DFT results

CeRhAs (Pnma, orthorhombic) by RPBE => spin moment of Ce 0.00 μB
skutterudite CeFe₄P₁₂ by r2SCAN+D3 => spin moment of Ce 0.00 μB